{"compound": "bare Cu(111)", "system": "reaction Hf(NMe2)4 → C8H23HfN4* + H* (by C-H scission; Hf(NMe2)4 = tetrakis(dimethylamido)hafnium) at a full inhibitor layer of 1,3-diisopropylimidazol-2-ylidene (bound by IiPr → IiPr*; 1.3 per nm²), less one molecule per cell,, 1.48 nm² cell, gas at 10 Pa", "method": "transition-state theory on rev-vdW-DF2//r2SCAN+rVV10", "remark": "not checked against measurements; an unconfirmed saddle; with estimated vibrations", "Arrhenius activation energy of the reaction from the adsorbed state at 250 °C [eV]": 0.72, "common logarithm of the forward reaction rate coefficient (per second, from the adsorbed state) at 250 °C": 6.2, "log10 of the reactive sticking coefficient at 250 °C": -7.1}
{"compound": "rutile SnO₂(110) with 4.7 nm⁻² terminal OH and 4.7 nm⁻² bridging OH", "system": "reaction O-H* + HfCp(NMe2)3 → O-Hf(C5H5)(NMe2)2* + HNMe2 (HfCp(NMe2)3 = (cyclopentadienyl)tris(dimethylamido)hafnium), 1.29 nm² cell, gas at 10 Pa", "method": "transition-state theory on rev-vdW-DF2//r2SCAN+rVV10", "remark": "this method missed its lab check on sticking probabilities; an electron probably moves on adsorption; an upper limit; no saddle was found; sensitive to the slab's thickness", "log10(net TOF / s⁻¹) at 150 °C, without competing reactions": 4.1, "log10(net TOF / s⁻¹) at 250 °C, without competing reactions": 4.1, "log10(net TOF / s⁻¹) at 350 °C, without competing reactions": 3.9, "log10(net TOF / s⁻¹) at 450 °C, without competing reactions": 3.2}
{"compound": "clean TiN(100)", "system": "reaction C4H7O* + H2O → butanal + OH* at a full inhibitor layer of butanal (bound by butanal → C4H7O* + ½ H2; 5.6 per nm²), 1.78 nm² cell", "method": "optB88-vdW//r2SCAN+rVV10", "remark": "r2SCAN+rVV10 missed its lab check on layers' densities and losses", "apparent barrier (transition state vs. separated reactants) [eV]": -0.38, "overall reaction energy, separated reactants to separated products (annealed surface) [eV]": -0.11}
{"compound": "(0001) face of ruthenium with atomic oxygen adsorbed in one of every four hcp hollows (2×2 periodicity)", "system": "reaction Hf(OtBu)4 → Hf(OtBu)3* + OtBu* (Hf(OtBu)4 = tetrakis(tert-butoxo)hafnium), 1.76 nm² cell, gas at 10 Pa", "method": "transition-state theory on r2SCAN+rVV10", "remark": "this method missed its lab check on sticking probabilities; the saddle covers only part of the step; the saddle may be that of another motion", "base-10 logarithm of the reverse rate coefficient in s⁻¹ at 250 °C": 1.1}
{"compound": "GaN(0001), with OH on three in four of the top Ga atoms and H2O on the rest", "system": "reaction Mo(CO)6 → Mo(CO)5* + CO, 1.05 nm² cell, gas at 10 Pa", "method": "transition-state theory on r2SCAN+rVV10", "remark": "not checked against measurements; the polar slab has an unscreened field; the slab has a lower form", "Arrhenius activation energy for product desorption into the gas phase at 250 °C [eV]": 0.10, "log10(A_des / s⁻¹) for the gaseous product at 250 °C": 13.8, "log10[k_des(product) (s⁻¹)] at 250 °C": 12.9}
{"compound": "amorphous HfO2 with 6.7 OH per nm²", "system": "bis(ethylbenzene)molybdenum adsorbed, 1.19 nm² cell", "method": "transition-state theory on HSE06-D3(BJ)//r2SCAN+rVV10", "remark": "not checked against measurements; crowded by its periodic images; one patch of a glass that a learned potential made", "activation energy of non-dissociative desorption at 250 °C (Arrhenius) [eV]": 1.53, "log10 k_des (k_des in s⁻¹) for desorption of the intact molecule at 150 °C": -0.5, "log10 k_des (k_des in s⁻¹) for desorption of the intact molecule at 250 °C": 3.1, "log10 k_des (k_des in s⁻¹) for desorption of the intact molecule at 350 °C": 5.4, "log10 k_des (k_des in s⁻¹) for desorption of the intact molecule at 450 °C": 7.1}
{"compound": "hydroxylated m-ZrO₂(1̄11) surface (4.5 bridging OH/nm²)", "system": "reaction O-H* + MoO2(acac)2 → O-MoO(OH)(acac)2* (MoO2(acac)2 = bis(acetylacetonato)dioxomolybdenum), 1.33 nm² cell, gas at 10 Pa", "method": "transition-state theory on r2SCAN+rVV10", "remark": "this method missed its lab check on sticking probabilities; crowded by its periodic images; includes a rearrangement of the surface; with estimated vibrations", "log₁₀ of the Arrhenius prefactor for the surface reaction starting from the adsorbed state, in s⁻¹, at 250 °C": 12.7, "common logarithm of the forward reaction rate coefficient (per second, from the adsorbed state) at 250 °C": -1.0}
{"compound": "bare W(110)", "system": "reaction Hf(NO3)4 → HfN4O12* (with its ring open) at a full inhibitor layer of butanethiol (bound by BuSH → C4H9S* + ½ H2; 6.1 per nm²), less one molecule per cell,, 1.48 nm² cell", "method": "r2SCAN+rVV10", "remark": "not checked against measurements; other bonds change too; the inhibitors move aside, over an unknown barrier; the reference layer relaxed to a lower form", "adsorbed-product state energy with respect to the isolated reactants [eV]": -11.17}
{"compound": "a-MoO₃ with 4.1 OH/nm² (Mo native oxide model)", "system": "reaction C4H12NOSi* + H* → C4H13NOSi at a full inhibitor layer of bis(dimethylamino)dimethylsilane (bound by SiMe2(NMe2)2 + H* → SiC4H12N* + C2H7N; 2.0 per nm²), 1.46 nm² cell", "method": "r2SCAN+rVV10", "remark": "one patch of a glass that a learned potential made", "partial charge of the reacting Mo atom at the transition state from Bader analysis [e]": 2.82, "partial charge of the reacting H atom at the transition state from Bader analysis [e]": 0.64}
{"compound": "bare cubic-phase TaN(100) with a distortion", "system": "reaction SiMe3(NMe2) → C5H14NSi* + H* (by C-H scission, on the surface's metal atoms; SiMe3(NMe2) = (dimethylamino)trimethylsilane), 1.54 nm² cell", "method": "r2SCAN+rVV10", "remark": "this method missed its lab check on barriers; a structure isn't fully relaxed; the ideal slab's distortion is peculiar to this cell", "activation barrier from the adsorbed state [eV]": 0.72, "apparent barrier (transition state vs. separated reactants) [eV]": -0.72}
{"compound": "amorphous WO3 with 4.1 OH per nm² (a model of tungsten's native oxide), carrying the product of O-H* + Mo(MeCp)(CO)2(NO) → O-Mo(CO)2(NO)* + MeCpH", "system": "reaction Mo(CO)2(NO)* + H2 → Mo(CO)(NO)(H2)* + CO, 1.46 nm² cell, gas at 10 Pa", "method": "transition-state theory on rev-vdW-DF2//r2SCAN+rVV10", "remark": "not checked against measurements; an approximate top, which may be no true saddle; includes a rearrangement of the surface; one patch of a glass that a learned potential made; the precursor's own reaction is doubtful", "log10(net TOF / s⁻¹) at 150 °C, without competing reactions": -10.1, "log10(net TOF / s⁻¹) at 250 °C, without competing reactions": -7.2, "log10(net TOF / s⁻¹) at 350 °C, without competing reactions": -5.3, "log10(net TOF / s⁻¹) at 450 °C, without competing reactions": -4.0}
{"compound": "amorphous Si₂N₂O (1.7 NH₂/nm², 3.4 OH/nm², 3.4 NH/nm²)", "system": "bis(ethylcyclopentadienyl)ruthenium adsorbed on a full inhibitor layer of (dimethylamino)trimethylsilane (bound by SiMe3(NMe2) + H* → SiC3H9* + C2H7N; 2.5 per nm²), 1.18 nm² cell", "method": "r2SCAN+rVV10", "remark": "one patch of a glass that a learned potential made; the slab has a lower form", "d(H_ads–N_surf), shortest [Å]": 2.57, "height of the precursor Ru atom above the topmost heavy atom of the undisturbed layer [Å]": 2.2, "sum of the Bader net atomic charges over the adsorbed molecule [e]": 0.01}